BPSG dielectric containing three boron and two phosphorus atoms per 14 silicon atoms (represented by Si₂₈B₆P₄O₇₅), one Xe atom, at one cell's lowest site, centred 2.97 Å from the nearest atom of the undisturbed glass, closest contact Xe to O 3.24 Å | r2SCAN on r2SCAN+rVV10 geometries (remark: not checked against measurements; the glass is a bond-switching model) | solution energy E_sol (gas-phase reference, negative = bound): 0.10 eV
HfSiO4 (I41/amd), P on Si's site, net spin 1 μB at charge 0 and 0 μB at charge -1 | r²SCAN (remark: one charge is never the lowest (negative U); it has rearranged away from the named sites; one vibration describes it poorly; such barriers missed their lab check, and real ones can be far lower) | classical barrier to electron trapping by the defect in charge state 0, from configuration-coordinate curves: 0.01 eV | Marcus activation energy for electron capture by the defect in charge state 0: 0.03 eV | classical h⁺ capture barrier (CCD curve crossing, q_initial = -1): 0.54 eV | Marcus hole-capture barrier, q = -1: 0.24 eV
amorphous Ga₂O₃, Ga atom (bonded to 5 O at 1.88 to 2.00 Å), defect-free, quenched sample 4 | r2SCAN with semicore states (remark: such values missed their lab check; a learned potential made the glass) | ⁷¹Ga quadrupolar coupling constant C_Q: 18.8 MHz
clean Cu(111) single-crystal surface, ordered monolayer of the phosphonic acid C6H2F5O3P (R-PO(OH)2 → RPO3H* + ½ H2, R = pentafluorophenyl), 2.6 molecules per nm², 1 per cell | rev-vdW-DF2 | mean number of surface anchoring bonds: 2 per molecule | bond length ⟨r(O_mol–Cu_surf)⟩: 2.01 Å
aqueous conversion of [TiO(C2F3O2)(OH)(H2O)3] (distorted octahedral, singlet, ligand bound by 1 carboxyl O) to [TiO(C2F3O2)(OH)(H2O)2] (square pyramidal, singlet, ligand bound by 1 carboxyl O), balanced by liquid water; ligand, in any protonation state: trifluoroacetate | LC-ωPBE-D3(BJ)/SMD//B3LYP-D4 with no outer waters (remark: not checked against measurements) | change in standard Gibbs free energy at 25 °C: -1.5 kJ mol⁻¹
monoclinic ZrO2 (P21/c), As on O's site, in its lowest form at each charge | r²SCAN (remark: not checked against measurements) | lowest eigenvalue of the elastic dipole tensor in charge state +1, with the Fermi level at the VBM (positive for lattice expansion): 11.8 eV | middle eigenvalue of the elastic dipole tensor, charge state +1, EF at the valence band maximum (positive for lattice expansion): 14.6 eV | maximum eigenvalue of the elastic dipole tensor Pij for q = +1 and EF = E_VBM (positive = expansive): 23.4 eV
H₃PO₄-mediated Si–N bond scission in the SiCN model cluster Si(OH)₃-N(CH₃)₂ in water, 3 further explicit waters, etchant at 1 mol/L, associative path | ωB97M-V/SMD//B3LYP-D4 (remark: this method missed its lab check; the change with temperature is unreliable; ωB97M-V's Si-N barriers are far below those from measured etch rates) | Gibbs energy of activation at 80 °C taken as the largest increase from the reactants or any preceding minimum: 29.5 kJ mol⁻¹ | base-10 logarithm of the per-bond Eyring rate in s⁻¹ at 80 °C and an etchant concentration of 1 mol L⁻¹: 8.5 | Gibbs energy of activation at 160 °C taken as the largest increase from the reactants or any preceding minimum: 29.5 kJ mol⁻¹ | base-10 logarithm of the per-bond Eyring rate in s⁻¹ at 160 °C and an etchant concentration of 1 mol L⁻¹: 9.4
amorphous In-Ga-Zn-O (In:Ga:Zn = 2:3:1), O atom (bonded to 1 In and 2 Ga; to 1 In, 2 Ga and 1 Zn without the defect; 3.82 Å from the defect) at an O vacancy (charge +2; the missing O was bonded to 1 In and 2 Ga; nearest metals In at 2.2 Å, Ga at 2.2 Å, Ga at 2.3 Å, In at 3.4 Å and Zn at 3.4 Å) | LAK on r2SCAN geometries (remark: such values missed their lab check; a learned potential made the glass) | ¹⁷O quadrupole coupling constant (C_Q): 2.93 MHz
dehydrated a-SiO₂ (1.4 free OH nm⁻², strained and exposed Si), tetrakis(ethylmethylamido)hafnium adsorbed, 1.45 nm² cell, gas at 10 Pa | transition-state theory on HSE06-D3(BJ)//r2SCAN+rVV10 (remark: not checked against measurements; one patch of a glass that a learned potential made; the slab has a lower form) | log10 θeq of the intact molecule at 250 °C, neglecting reactions: 0.0
Si0.5Ge0.5(100), with OH on each dimer's Si and H on its Ge, on alternate sides of the row, after replacing 2.4 OH per nm² by Cl, reaction OH(surface) + HCl(g) → Cl(surface) + H2O(g), 1.23 nm² cell | RPBE//r2SCAN+rVV10 (remark: r2SCAN+rVV10 missed its lab check on metals; one random arrangement of the alloy) | average reaction energy from zero to this coverage: -0.25 eV | average ΔE of reaction over the coverage range from 1.6 per nm² to the present coverage: -0.26 eV
amorphous InGaZnO4 of low density (4.75 g/cm³), In atom (bonded to 6 O; 2.76 Å from the defect) at interstitial H (charge -1; as a hydroxyl; nearest metals Zn at 2.3 Å, Ga at 2.3 Å, In at 2.6 Å, In at 2.8 Å and In at 2.8 Å) | LAK on r2SCAN geometries (remark: such values missed their lab check, which had only other elements; a learned potential made the glass; it may ionize in a larger cell; metals trap two of the electrons, and in HSE06 such forms are almost never as stable as charge +1; includes a lasting rearrangement of the glass) | QCC C_Q for In-115: 247 MHz
diamond (carbon), F(C) defect, with the pure elements as reservoirs | rev-vdW-DF2 with HSE06 band edges (remark: not checked against measurements) | formation energy (EF = Eg/2): 7.15 eV | ground-state defect charge for EF − EV = Eg/2: 0.00 e
Mo((CH3)3CN)2(HN(CH3)2)(N(CH3)2)(NH) adsorbed on Mo/N-terminated β-Mo2N(001) | optB88-vdW//rev-vdW-DF2 (remark: the same calculation in rev-vdW-DF2 missed its lab check) | formation energy (reference phases: Mo(s), CH₄(g), NH₃(g), H₂(g)): 4.82 eV
first-formed intermediate of the aqueous etch step in which H2O, with the help of H₃PO₄, breaks the Si-N bond of Si(NH₂)₃-NH₂ (a cluster representing silicon nitride), 3 further explicit waters, etchant at 1 mol/L, associative path; at this point: adduct | ωB97M-V/SMD//B3LYP-D4 | Wiberg bond order (WBO) of the silicon–nitrogen bond to the leaving group: 0.52 | charge of the central Si in Knizia's intrinsic atomic orbital scheme: 1.73 e | charge of the departing N atom in the intrinsic atomic orbital basis: -0.80 e | Wiberg bond index (WBI) for the new Si-O bond: 0.46
vacancy of Mo beside an adatom of H in free-standing monolayer 2H-MoSe₂ | HSE (remark: the spin is unsure; may be a broken-symmetry spin state; such sites, shapes and spins missed their lab check) | μ_spin, net, at charge -1: 2 μ_B | μ_spin, net, at charge -2: 1 μ_B
the sublimation Sn2(OiPr)2Cl2(s) → Sn2(OiPr)2Cl2(g), molecular crystal, space group P21/c, 2 formula units per primitive cell | rev-vdW-DF2 (remark: this method missed its lab check on differences between like compounds) | ZPE correction to the sublimation energy: -3.4 kJ mol⁻¹
the second intermediate in the aqueous cleavage of the Si-O bond of Si(OH)3-OZr(OH)3 (a cluster model of a silicate of Zr) by OH⁻, 3 further explicit waters, etchant at 1 mol/L, associative path; at this point: adduct | ωB97M-V/SMD//B3LYP-D4 | Wiberg bond order (WBO) of the silicon–oxygen bond to the leaving group: 0.44 | charge of the central Si in Knizia's intrinsic atomic orbital scheme: 1.86 e | charge of the departing O atom in the intrinsic atomic orbital basis: -0.83 e
L21 InAu₂Sc, r2SCAN structure | r2SCAN + Boltzmann transport with a constant relaxation time (remark: this method missed its lab check on Hall coefficients for a constant mean free path; the mean Hall coefficient's sign depends on the scattering that is assumed) | low-field Hall coefficient R0 at T = 295 K: -0.139 ×10⁻¹⁰ m³/C
Heusler AlHfCu₂ | RPBE | a: 6.271 Å [measured: a = 6.172 Å (L2_1 (Heusler))]
MoO2Br2 adsorbed on Mo(110) precovered with 3.6 Br per nm², 1.12 nm² cell | rev-vdW-DF2 (remark: this method missed its lab check on clean surfaces; the layer rearranges into a higher form than its reference, and a lower one may exist; it may split as it lands) | ΔE_ads (negative for stable adsorption): -4.84 eV | ΔE_ads relative to the clean surface (positive = weaker adsorption): 0.60 eV
gas-phase dissociative ionization e⁻ + InH2(NMe3) → InH(NMe3) + H⁺ + 2 e⁻ | CCSD(T)//ωB97X-D3(BJ) (remark: not checked against measurements) | thermodynamic threshold energy at 0 K: 15.25 eV
amorphous In-Ga-Zn oxide (In:Ga:Zn = 1:3:6), O atom (neighbours Ga at 1.83 Å (which has 4 O), Zn at 1.85 Å (3 O), Zn at 1.94 Å (3 O); 2.5 Å from the defect) at an O vacancy holding one H (charge +1; as H on metal; the missing O was bonded to 2 Ga and 1 Zn; nearest metals Ga at 1.8 Å, Zn at 2.3 Å, Ga at 2.3 Å, Zn at 3.1 Å and Ga at 3.1 Å) | r²SCAN (remark: such values missed their lab check; a learned potential made the glass) | ¹⁷O quadrupole coupling constant (C_Q): 5.30 MHz | EFG tensor asymmetry: 0.26
monoclinic hafnium(IV) oxide, (F(O) + Al(Hf)) complex, charge +1, spin 1/2, on the O site with 3 Hf at a mean 2.08 Å, about C1 symmetry, nucleus: Hf with 7 O at 2.04 to 2.21 Å, 2.21 Å from the atom with the most spin | HSE (remark: a lower, rearranged state exists) | ∫(ρ↑ − ρ↓) dV over the atom's Voronoi cell: -0.010 electrons | integrated p spin density inside the atomic PAW sphere: -0.001 electrons | Nd↑ − Nd↓ in the atom's PAW sphere: -0.009 electrons
L10 RhV, r2SCAN structure | GGA-PBEsol (remark: the lattice has imaginary phonons at 295 K in one or more functionals) | average Fermi velocity: 5.16 ×10⁵ m/s